Simulation summary

When the band of the rock of CH3 bonded to N (mixed with the antisymmetric N-C stretch of CH3 bonded to N; the 4th highest in wavenumber of 4 such; 4 modes per cell) at the reacting site after the step O-H* + SiMe2(NMe2)2 → O-SiMe(NMe2)2* + CH4 on amorphous SiO2 with 4.1 OH per nm² (1.5 nm² cell) is calculated with r2SCAN+rVV10 (remark: one small patch, and a learned potential made the glass; the product may have lower forms), the weight of the assigned motion in the band is 78 %.

We ran r2SCAN+rVV10 on the band of the antisymmetric deformation of CH3 bonded to Al (mixed with the antisymmetric deformation of CH3 bonded to Al and Mo; 2 modes per cell) at the reacting site after the step AlMe3 → AlMe2* + Me* on clean Mo(110) (1.1 nm² cell) (remark: the product may have lower forms) and found that its weight of the assigned motion in the band is 74 %.

We ran r2SCAN+rVV10 on the band of the rock of CH3 bonded to N (mixed with the antisymmetric deformation of CH3 bonded to N; the highest in wavenumber of 3 such; 2 modes per cell) at the reacting site before the step N-Hf(NH2)(NMe2)2* + NH3 → N-Hf(NH2)2(NMe2)* + HNMe2 (earlier: Hf(NMe2)4 binds at N-H and loses NMe2 as HNMe2, then NH3 replaces the grafted group's NMe2 with NH2, releasing HNMe2) on β-Si3N4(0001) surface terminated with 6.0 NH2 and 6.0 NH per nm² (1.5 nm² cell) and found that its weight of the assigned motion in the band is 69 %.